Calculated properties

MACE-MPA-0 (machine-learned potential) run on Ca2HfVSb4 (space group P2/m, no. 10) finished: bulk modulus B_0 = 48 GPa
DFT (PBEsol) run on MgCd4Se5 (space group I-4m2) finished: bulk modulus B_0 = 51 GPa
PET-MAD-S 1.6 (machine-learned potential) run on SrCa2PbSe4 (space group P2/m) finished: bulk modulus B_0 = 49 GPa
DFT (PBEsol) run on CdSnSSe (space group P-6m2, no. 187) finished: bulk modulus B_0 = 65 GPa
PET-OMAD-S+D3(BJ) (machine-learned potential) run on TiSi2C3 (space group P3m1, no. 156) finished: bulk modulus B_0 = 197 GPa
PET-MAD-S 1.6 (machine-learned potential) run on Au3TaS3Te (space group R3m) finished: bulk modulus B_0 = 39 GPa
DFT (PBEsol) run on Ta2AgAl5 (space group P4/mmm, no. 123) finished: bulk modulus B_0 = 137 GPa
DFT (PBEsol) run on CaHgBr2 (space group R-3m, no. 166) finished: bulk modulus B_0 = 8 GPa
MACE-MPA-0 (machine-learned potential) run on Ni5Pb (space group R32, no. 155) finished: bulk modulus B_0 = 153 GPa
DFT (PBEsol) run on AuSiP2 (space group P-4m2, no. 115) finished: bulk modulus B_0 = 103 GPa
DFT (PBEsol) run on AlNbO4 (space group I-4m2, no. 119), I-4m2 starting geometry finished: bulk modulus B_0 = 184 GPa
PET-OMat-S (machine-learned potential) run on Y2PtP (space group Amm2, no. 38) finished: bulk modulus B_0 = 99 GPa